Formula & System & Functional & Result \\
\hline
third transition state in the aqueous cleavage of the Si-N bond of Si(NH2)3-NHSi(NH2)3 (a cluster model of silicon nitride) by HF with H3O⁺ & 3 further explicit waters, etchant at 1 mol/L, its parts already together, associative path; at this point: Si-O forms & ωB97M-V/SMD//B3LYP-D4 & Wiberg bond index of the Si–N bond to the leaving group 0.74; net atomic charge of the silicon centre from intrinsic atomic orbitals 1.79 e; IAO charge on the leaving N -1.19 e; Wiberg index for the partially formed Si-O bond 0.15 \\
the third intermediate in the aqueous cleavage of the Si-N bond of Si(NH2)3-N(CH3)SiH3 (a cluster model of SiCN) by acid hydrolysis with H3O⁺ & 3 further explicit waters, etchant at 1 mol/L, associative path; at this point: adduct & ωB97M-V/SMD//B3LYP-D4 & Wiberg bond index of the Si–N bond to the leaving group 0.71; net atomic charge of the silicon centre from intrinsic atomic orbitals 1.74 e; IAO charge on the leaving N -1.03 e; bond order (Wiberg) of the new Si–O linkage 0.76 \\
the third transition state in the aqueous cleavage of the Si-N bond of Si(NH2)3-NHSiH3 (a cluster model of silicon nitride) by water (helped by H3PO4) & 3 further explicit waters, etchant at 1 mol/L, associative path; at this point: 3 H transfers & ωB97M-V/SMD//B3LYP-D4 & Wiberg bond index of the Si–N bond to the leaving group 0.79; net atomic charge of the silicon centre from intrinsic atomic orbitals 1.73 e; IAO charge on the leaving N -1.18 e \\
aqueous species Si(OH)3–NHBH2 & dash indicates the target bond, before onset of attack & ωB97M-V/SMD//B3LYP-D4 & Wiberg bond index of the Si–N bond to the leaving group 0.69; net atomic charge of the silicon centre from intrinsic atomic orbitals 1.93 e; IAO charge on the leaving N -0.98 e; HOMO eigenvalue -10.914 eV; lowest unoccupied MO energy (orbital may be spatially diffuse) 0.656 eV \\